compound; space group; method; result
TiTaSn; I4/mmm; r2SCAN; "Ti 3d electron count per atom (filled states) 2.9; titanium 3d band centre (filled states only, Fermi level at zero) -1.38 eV; Ta 5d electron count per atom (filled states) 4.1; tantalum 5d band centre (filled states only, Fermi level at zero) -1.95 eV; Sn 5s electron count per atom (filled states) 1.4; tin 5s band centre (filled states only, Fermi level at zero) -8.01 eV"
Ti5Co3; P4/mmm; r2SCAN; "elastic stiffness C11 267 GPa; elastic stiffness C12 71.9 GPa; elastic stiffness C13 97.0 GPa; elastic stiffness C33 220 GPa; elastic stiffness C44 85.7 GPa; elastic stiffness C66 70.5 GPa"
Sr2RhSbO6; P21/c; r2SCAN; elastic stiffness C46 -4.3 GPa
Y4NiAl; F-43m, no. 216; r2SCAN; bulk modulus 61 GPa